First-principles data

[RPBE] fluorite-type NiSi₂, gallium dopant on a silicon site (Ga(Si)) (remark: not checked against measurements): elastic dipole P, with P_ij = P δ_ij (positive for expansion of the host) = 1.4 eV
[rev-vdW-DF2//r²SCAN+rVV10] benzotriazole adsorbed on α-quartz SiO2(0001) with 9.7 geminal silanols per nm², molecular adsorbate, areal density 0.70 nm⁻² (remark: the same calculation in r2SCAN+rVV10 missed its lab check): E_ads (negative for stable adsorption) = -0.74 eV
[r²SCAN+rVV10] 4-layer stack of H-MoTe2 in AbA CaC AcA CbC stacking, stacking sequence read from the bottom up, capital letters denote anions (remark: not checked against measurements): proportion of the conduction-band-edge state localised in layer 1 from the bottom = 10 %, proportion of the conduction-band-edge state localised in layer 2 from the bottom = 40 %, proportion of the conduction-band-edge state localised in layer 3 from the bottom = 40 %, proportion of the conduction-band-edge state localised in layer 4 from the bottom = 10 %
[LAK on r²SCAN geometries] a-InGaZnO₄ at a low density of 5.24 g/cm³, O atom (bonded to 1 In and 2 Zn at 1.89 to 2.07 Å), quenched structure 4, no defects (remark: such values missed their lab check; a learned potential made the glass): ¹⁷O C_Q = 5.68 MHz